Computed values

| formula | symmetry | case | measured | functional | remark | result |
|---|---|---|---|---|---|---|
| lanarkite (Pb₂SO₅) | - | +2% biaxial strain in the (001) plane, other dimensions held | - | HSE06@PBE | - | theoretical E_gap 4.38 eV |
| Hg₄SSeTe₂ | R3m | - | - | Stillinger-Weber (force field) | - | average volume per atom 29.9 Å³/atom |
| rock-salt PbTe | Fm-3m | - | bulk modulus = 41.3 GPa (cubic, from single-crystal elastic constants) | revPBE | - | incompressibility 35 GPa |
| HgSn₂SeTe₂ | P-3m1 | -0.5% biaxial strain in the (0001) plane | - | DFT (PBE) | doubtful | E_strain 0.418 meV atom⁻¹ |